Computed values

According to LDA, a neutral molybdenum-on-titanium antisite (site 1 of 2) in Ti4NbMo3C4 (space group #160) (pure-element reservoirs, 24-atom supercell) (remark: doubtful: it includes the strain energy of another functional's geometry) has a defect formation energy of 1.09 eV.